| crystal | system | theory | remark | ⁶⁷Zn principal hyperfine coupling constant (smallest in magnitude) [MHz] | ⁶⁷Zn principal hyperfine coupling constant (intermediate in magnitude) [MHz] | largest-magnitude principal value of the ⁶⁷Zn hyperfine tensor [MHz] |
|---|---|---|---|---|---|---|
| ZnO | pair made of a Cu atom occupying a Zn lattice site and the O vacancy, charge +2, spin 1/2, about Cs symmetry, nucleus: Zn with 4 O at 1.95 to 2.01 Å, 3.15 Å from the atom with the most spin, mean of 2 alike | HSE | the isotropic part lacks core polarization | 0.12 | -0.22 | 2.05 |